{"compound": "Cu(110) without adsorbates", "system": "recoil ejection of Cu from the surface, kick along the outward normal to the Cu atom, which has 7 Cu-Cu bonds to the surface and is outermost, 0.72 nm² cell at 0 K", "method": "r2SCAN", "mean length of its Cu-Cu bonds to the surface (before the kick) [Å]": 2.48, "pre-recoil Bader charge QB of the Cu that receives the kick [e]": -0.01, "mean partial charge from Bader analysis on the copper attached to it before momentum transfer [e]": -0.01}